LAK ΔSCF on r2SCAN geometries run on melt-quenched amorphous InGaZnO4 (quench rate 3 K/ps), Ga atom (with a share of the trapped electrons; neighbours O at 1.87, 1.89 and 1.93 Å; nearest metal In at 2.67 Å; 3.57 Å from the defect) at interstitial H (charge -1; as a hydroxyl; nearest metals Ga at 2.4 Å, In at 2.5 Å, Zn at 2.6 Å, In at 2.6 Å and Ga at 3.5 Å) (remark: not checked against measurements; a learned potential made the glass; metals trap two of the electrons, and in HSE06 such forms are almost never as stable as charge +1; includes a lasting rearrangement of the glass; without the cell's charged background, about 0.2 eV higher per unit of positive charge) finished: Ga 2p core-level shift (CLS) from the mean Ga binding energy in the pristine film = -0.30 eV
r2SCAN ΔSCF run on Ga2O3 with an amorphous structure, Ga atom (neighbours O at 1.88, 1.91, 1.94, 1.95 and 1.96 Å; nearest metal Ga at 2.83 Å; 2.47 Å from the defect) at interstitial H (charge +1; as a hydroxyl; nearest metals Ga at 2.4 Å, Ga at 2.5 Å, Ga at 3.0 Å, Ga at 3.3 Å and Ga at 3.4 Å) (remark: not checked against measurements; a learned potential made the glass; without the cell's charged background, about 0.2 eV higher per unit of positive charge) finished: Ga 2p core-level shift (CLS) from the mean Ga binding energy in the pristine film = 0.37 eV